DFT results

Formula; Space group; System; Method; Remark; Result
tetragonal LuCu₂O₄ (lutetium copper oxide); I4₁/a; V_{Lu} (q = 0) defect, cell size N_atoms = 28; HSE06; -; "mean density of states in a window of roughly ±0.4 eV centred on E_F 0.074 states/eV per atom; spin polarization near E_F 89.93 %; net spin magnetization integrated over the cell 1 μB; largest atomic spin magnetic moment 0.375 μB"
orthorhombic HgCu₂SiSe₂Te₂; Fmm2; -; LDA; -; mean density of states in a window of roughly ±0.4 eV centred on E_F 0.174 states/eV per atom
rhombohedral Sc₂InS (scandium indium sulfide); R3̄m; Cl_{S} defect, on 1 of 7 sublattice sites; HSE06; -; mean density of states in a window of roughly ±0.4 eV centred on E_F 0.370 states/eV per atom
Ni2B; I4/mcm; Al substituting for B, 25% Al; optB88-vdW; doubtful: the k-mesh, or the interpolation on it, may be too coarse; mean density of states in a window of roughly ±0.4 eV centred on E_F 0.663 states/eV per atom
cubic YIn₇ intermetallic; Fm3̄m; In_{Y} (q = 0) defect, cell size N_atoms = 32; r2SCAN+D3(BJ); -; mean density of states in a window of roughly ±0.4 eV centred on E_F 0.470 states/eV per atom
cubic VCr₂Mn intermetallic; F4̄3m; -; PBEsol; -; "mean density of states in a window of roughly ±0.4 eV centred on E_F 0.754 states/eV per atom; spin polarization near E_F -1.83 %; largest atomic spin magnetic moment 0.128 μB"
In3N2P; P3m1; neutral N vacancy (site 2 of 4), 36-atom cell; r2SCAN+SOC; -; mean density of states in a window of roughly ±0.4 eV centred on E_F 0.132 states/eV per atom
triclinic Mo₃Ta₂S₅Se₅; P1; Bi_{Mo} defect (next to 4 S and 2 Se), on 1 of 6 sublattice sites; vdW-DF2; -; mean density of states in a window of roughly ±0.4 eV centred on E_F 0.447 states/eV per atom